First-principles data

Formula, Space group, System, Functional, Remark, Electron effective mass [m_e]
tetragonal CaO3Ti perovskite, -, uniaxially strained by -2.25% along [001], mTASK, doubtful, 0.79
Ga4Al3As7, R3, -, r²SCAN, -, 0.09
AuAlO2, Pna21, on the lattice of AgAlO2, r²SCAN, -, 0.73
sodium tantalum niobium oxide (Na2TaNbO6), Imm2, -, r²SCAN, -, 0.48